First-principles data

NbTi₃O₈ in Cm, no. 8, neutral point defect Vac_O (site 3 of 8), 36-site supercell, all Δμ = 0 relative to the elemental phases; PBEsol; defect formation enthalpy ΔH_f 5.37 eV